{"formula": "Rh6CoCuGa8", "sg": "#139", "xc": "BEEF-vdW", "DOS near EF (about ±0.4 eV) [states/eV per atom]": 0.433, "spin polarization ratio near the Fermi energy [%]": -2.52, "maximum site-projected spin moment [μ_B]": 0.573}
{"formula": "TiNbMoAl5", "sg": "#123", "case": "neutral antisite aluminum on the molybdenum sublattice (Al_Mo), 32-atom cell, μi = μi(pure element)", "xc": "BEEF-vdW", "formation energy [eV]": -0.81}
{"formula": "D03 Fe3Ga", "sg": "#225", "xc": "PBEsol+DMFT", "maximum dynamically screened moment of a d shell in the paramagnetic state [μ_B]": 2.352, "largest equal-time local magnetic moment of any d shell [μ_B]": 2.631}
{"formula": "PdNiSn", "sg": "#11", "xc": "GGA-PBEsol", "DOS near EF (about ±0.4 eV) [states/eV per atom]": 0.435}
{"formula": "Au2AgZn (10-10) surface", "sg": "#166", "case": "t_film = 8.4 Å", "xc": "HISS", "remark": "doubtful: it includes the strain energy of another functional's geometry", "E_surf [J m⁻²]": 0.90}
{"formula": "Pb4O2SBr2", "sg": "#12", "xc": "HLE16", "calculated electronic band gap [eV]": 2.77}
{"formula": "GdY2Ag3In3", "sg": "#38", "xc": "MGGAC", "calculated electronic band gap [eV]": 0.00}
{"formula": "Zn4Hg4SeSTe6", "sg": "Cm", "xc": "GGA-PBEsol", "volume per atom [Å^3/atom]": 29.3}